{"compound": "gaseous TMDSO", "system": "name: 1,1,3,3-tetramethyldisiloxane", "method": "ωB97X-D3(BJ)", "least positive Hirshfeld charge on one CH3 group [e]": -0.08, "most positive Hirshfeld charge on one CH3 group [e]": -0.07, "least positive Hirshfeld charge on one SiH group [e]": 0.33, "most positive Hirshfeld charge on one SiH group [e]": 0.34, "Hirshfeld charge on the O atom [e]": -0.36}
{"compound": "reaction Al(CH3)3* → Al(CH3)2* + CH3* on Al-terminated θ-CuAl2(001) precovered with 2.2 hfac per nm²", "system": "1.83 nm² cell, hfac: hexafluoroacetylacetonate", "method": "harmonic transition-state theory on r2SCAN+rVV10//rev-vdW-DF2", "remark": "the same calculation in rev-vdW-DF2 missed its lab check on clean surfaces' barriers; the surface itself rearranges; counts from the reactant's rearranged layer; the search may have missed a lower arrangement of the layer; may be too fast, as any rise to the separated fragments isn't counted", "log10 of the reaction probability per collision from the gas (300 °C, if the layer doesn't block it)": -5.5}
{"compound": "polar orthorhombic (Pca21) HfO2 with In on 12.5% of the cation sites and Nb on 12.5% of the cation sites", "system": "stress-free, one quasi-random Hf24In4Nb4O64 cell, uniform polarization reversal with the polar and spacer layers swapping roles", "method": "DFT-LDA", "remark": "the same calculation in r2SCAN+rVV10 missed its lab check; real films switch at far lower fields", "intrinsic coercive field from the path's steepest slope (forward) [MV/cm]": 15.0, "intrinsic coercive field from the path's steepest slope (backward) [MV/cm]": 15.4}
{"compound": "zinc-blende boron phosphide", "space_group": "F-43m", "system": "Sb_{B}, +2 charge state, 1 × 10²⁰ defects per cm³, at 300 K within the relaxation time approximation, excluding scattering by free carriers", "method": "r2SCAN + T-matrix and Boltzmann transport", "remark": "this method missed its lab check on dopants that give free carriers", "phonon frequency (below which 50% of the heat is carried) [THz]": 6.1, "phonon mean free path (below which 50% of the heat is carried) [nm]": 86}
{"compound": "amorphous In-Ga-Zn oxide (In:Ga:Zn = 5:1:3)", "system": "O atom (neighbours Zn at 1.96 Å (which has 4 O), In at 2.04 Å (5 O), In at 2.15 Å (5 O), In at 2.41 Å (6 O)), defect-free, quenched sample 4, 1 eV broadening, energy scale calibrated to ZnO's measured peak", "method": "LAK with a full core hole on r2SCAN geometries", "remark": "not checked against measurements; a learned potential made the glass", "peak cross-section of the O K-edge absorption (1st of 2 peaks) [Mb]": 0.89, "peak cross-section of the O K-edge absorption (2nd of 2 peaks) [Mb]": 0.78}
{"compound": "Ti + Nb system (two neutral atoms in free space)", "system": "lowest state identified, spin-unrestricted SCF", "method": "scalar-relativistic r2SCAN", "net number of unpaired spins (0.25 Å apart)": 3, "net number of unpaired spins (0.3 Å apart)": 3, "net number of unpaired spins (0.35 Å apart)": 5, "net number of unpaired spins (0.4 Å apart)": 5, "net number of unpaired spins (0.45 Å apart)": 1, "net number of unpaired spins (0.5 Å apart)": 1}
{"compound": "vacant O site near the interface of (001)-oriented monoclinic HfO₂ on amorphous SiO₂", "system": "3.5 Å from interface 2 on the m-HfO₂ side, 3-fold Hf-coordinated site", "method": "r2SCAN meta-GGA", "remark": "one site in one model; shallow levels aren't counted; the defect moves or rebonds away from this site; a nearby site is lower; a lower state of another sort isn't counted", "stable charge with the Fermi level at the VBM of monoclinic HfO2 [e]": 2, "stable charge with the Fermi level at the CBM of monoclinic HfO2 [e]": -1}
{"compound": "bond scission of adsorbed SiSiSi that gives Si₂* and Si* on molybdenum (321)", "method": "rev-vdW-DF2", "Si-Si distance in the transition state (breaking bond) [Å]": 3.84, "magnitude of the transition state's imaginary frequency (rigid slab) [cm-1]": 90, "net Bader charge on the adsorbate in the transition state [e]": -1.04, "zero-point correction to the forward barrier [eV]": -0.01}
{"compound": "fluorinated bixbyite In₂O₃(111) with 3.4 F/nm²", "system": "reaction In(acac)* + 2 F* → In vacancy + InF2(acac)(g) at a top In atom (originally bonded to 3 O and 3 F), surface unit cell of 1.78 nm²", "method": "RPBE//r2SCAN+rVV10", "remark": "not checked against measurements; a state may be metastable", "desorption energy of the etch product [eV]": 2.51}
{"compound": "Σ3 asymmetric tilt GB in fcc Ag, (55-7) plane of one grain facing (-1-13) of the other, tilt axis [1-10]", "method": "DFT (PBEsol)", "remark": "not checked against measurements; the work of separation may be too high; may not be converged; may depend on the cell's size", "work of separation [J/m²]": 1.85}
{"compound": "defect complex of an oxygen vacancy and an added sulfur atom near the a-HfO₂/a-InGaZnO₄ heterointerface", "system": "0.8 Å into the a-InGaZnO₄ from interface 1", "method": "HISS", "remark": "one site in one model; includes a wider rearrangement of the stack; not checked against measurements", "binding energy (positive if bound) relative to a free S atom (charge +1 before and after) [eV]": 3.83, "binding energy (positive if bound) relative to a free S atom (charge 0 before and after) [eV]": 4.41}
{"compound": "A15 Mo₃Al", "method": "DFT (PBEsol)", "remark": "not checked against measurements", "electron-phonon coupling constant λ": 0.291, "transport electron-phonon coupling constant λ_tr": 0.298, "logarithmic average phonon energy ω_log [meV]": 24.8}